Computed values

When C21H12OSe2 (P2/c) is calculated with r2SCAN+rVV10, the formation enthalpy is 0.02 eV atom⁻¹.
When BaSnSb2O8 (C2/m) is calculated with PBEsol, the formation enthalpy is -1.68 eV atom⁻¹.
We ran PET-OMAD-S (machine-learned potential) on InNbPt2 (P4/mmm) and found that its formation enthalpy is -0.50 eV atom⁻¹.
We ran PET-OMat-S (machine-learned potential) on NiLiAs (F-43m) and found that its formation enthalpy is -0.37 eV atom⁻¹.
We ran LDA on GeSi3Ti3Zr (Pm) (remark: doubtful: it includes the strain energy of another functional's geometry) and found that its formation enthalpy is -0.82 eV atom⁻¹.
We ran MACE-MPA-0 (machine-learned potential) on CoCu4Sn7 (Cmm2) and found that its formation enthalpy is 0.11 eV atom⁻¹.
When MgHgZn3Se5 (Imm2) is calculated with HSE06, the formation enthalpy is -0.85 eV atom⁻¹.
We ran HSE06 on AlAuMg2Te4 (I-42m) and found that its formation enthalpy is -0.71 eV atom⁻¹.
We ran rVV10 on CNNaO (Cmcm) and found that its formation enthalpy is -0.30 eV atom⁻¹.
When Ba2HgAsBi (Cmc21) is calculated with r²SCAN, the formation enthalpy is -1.00 eV atom⁻¹.
When Cd2K2PbTe4 (C2/m) is calculated with r²SCAN, the formation enthalpy is -0.81 eV atom⁻¹.
When YSc2SiC (P4/mmm) is calculated with RPA@r2SCAN, the formation enthalpy is -0.66 eV atom⁻¹.